Simulation summary

Within r2SCAN+rVV10, the (101) Ba2Pt surface (Pnma) is found to have a specific surface energy of 0.41 J m⁻².
Within r2SCAN meta-GGA, magnesium pyroarsenate (P2_1/c) is found to have a bulk elastic modulus of 98 GPa.
LiY2CuSe4 (Pmc2_1) was studied in r2SCAN meta-GGA, where its shear modulus μ equals 26 GPa and its E equals 69 GPa.
Mg2Ti2Ru (I4/mmm) was studied in SCAN, where its highest magnetic moment on any atom equals 0.62 Bohr magnetons, its spontaneous magnetization equals 0.00 T, its absolute DOS spin polarization at E_F equals 0.00 % and its magnetic energy difference ΔE = E_other − E_FM (lowest-energy other order) equals -18 meV per magnetic atom.